DFT results

[HSE06] H_i in a-In-Ga-O (In:Ga = 3:1), 180-atom sample no. 2 (remark: a learned potential made the glass; not checked against measurements; the RPA puts such levels lower in energy): thermodynamic transition level (+1/-1) below EC (most favorable site per charge state, only hydride configurations at q = -1) = -1.16 eV, +1/-1 transition level depth below the conduction band edge, from the global-minimum site of each charge state = -0.85 eV
[PBE0-D3(BJ)//ωB97X-D3(BJ)] the gas-phase dissociative electron attachment e⁻ + GeH2Br2 → GeH2Br + Br⁻ (remark: not checked against measurements): thermochemical threshold at 0 K = 0.16 eV
[transition-state theory on rev-vdW-DF2//r2SCAN+rVV10] bare Si(100) in the p(2×2) buckled-dimer reconstruction, PH3 adsorbed, 1.18 nm² cell (remark: this method missed its lab check on desorption): molecular desorption activation energy from the local Arrhenius slope at 250 °C = 1.00 eV, log10 of the molecular desorption rate constant in s⁻¹ at 150 °C = 3.7, log10 of the molecular desorption rate constant in s⁻¹ at 250 °C = 6.0, log10 of the molecular desorption rate constant in s⁻¹ at 350 °C = 7.5, log10 of the molecular desorption rate constant in s⁻¹ at 450 °C = 8.6
[ωB97M-V//r2SCAN+rVV10] α-cristobalite SiO₂(101) terminated by 4.9 non-geminal single silanol groups per nm², reaction O-AlMe2* → O-Al(CH2)* + CH4 (hydrogen transfer between ligands; following O-H* + AlMe3 → O-AlMe2* + CH4; the grafted Al is bonded to one O and one OH of the surface), 1.63 nm² cell (remark: not checked against measurements; a lower path may exist; other bonds change too): Ea,rev (from adsorbed products) = 4.42 eV
[HSE06 ΔSCF on r2SCAN geometries] amorphous Ga-Zn mixed oxide with a molar Ga-to-Zn ratio of 1:5, metal with a share of the trapped electrons at an O vacancy holding one H (charge -1; with two electrons trapped on metals) (remark: not checked against measurements; a learned potential made the glass; some sites may ionize in a larger cell; most sites are probably less stable than at charge +1): 1σ spread of the Zn 2p core-level binding-energy shift over 9 sites where that atom is Zn = 0.40 eV
[RPBE//rev-vdW-DF2] N₂H₄* → 2 NH₂* on Cu(111) (remark: not checked against measurements): energy change of the surface reaction, each species adsorbed on its own = -0.66 eV
[r2SCAN] substitutional hydrogen on an oxygen site (H_O) in amorphous InGaZnO₄, charge -1, with H bonded to Zn at 1.73 Å, In at 1.77 Å, and 2.38 Å from the nearest O (remark: a learned potential made the glass; this method's wavenumbers just missed their lab check): wavenumber of the stiffest harmonic H mode = 1855 cm^-1, net charge on H by Bader partitioning = -0.43 e
[HSE06 on r2SCAN geometries] amorphous In-Zn mixed oxide with a molar In-to-Zn ratio of 2:1, O atom (bonded to 2 In and 2 Zn; 3.05 Å from the defect) at an O vacancy holding one H (charge +1; as H on metal; the missing O was bonded to 2 In and 2 Zn; nearest metals In at 2.1 Å, Zn at 2.2 Å, Zn at 2.6 Å, In at 2.6 Å and Zn at 3.3 Å) (remark: such values missed their lab check; a learned potential made the glass): ¹⁷O quadrupole coupling constant (C_Q) = 2.77 MHz